DFT results

| Formula | Space group | System | Theory | Result |
|---|---|---|---|---|
| Ba3ZrTi2O9 | No. 25 | - | r²SCAN | longest O bond length in the first coordination shell 2.139 angstrom |
| C12H8O2S | C2/c | at 1.5 GPa | HSE06+D3 | longest O bond length in the first coordination shell 1.434 angstrom; change in cell volume -9.254 % |
| C10H10O2S2 | No. 15 | -1.5% biaxial strain in the (010) plane | HSE06+D3 | longest O bond length in the first coordination shell 1.420 angstrom; lattice strain perpendicular to the (010) planes 1.961 % |
| Mg3ZnO4 | No. 47 | +2% biaxial strain in the (100) plane | GGA-PBEsol | longest O bond length in the first coordination shell 2.155 angstrom; lattice strain perpendicular to the (100) planes -0.988 % |